crystal & system & functional & remark & effective electron correlation energy (U) [eV] \\
\hline
self-trapped-hole peroxide state (q = +2) in low-density amorphous InGaZnO$_4$ (ρ = 4.75 g/cm³) & on atoms within a few Å of an O site at the top of the valence band, originally bonded to Zn at 2.00 Å, Zn at 2.07 Å, Zn at 2.18 Å, In at 2.20 Å & DD-PBE0 & a learned potential made the glass; not checked against measurements, and a related check on crystals missed; a single hole may be bound too weakly; one site in one model & -0.17 \\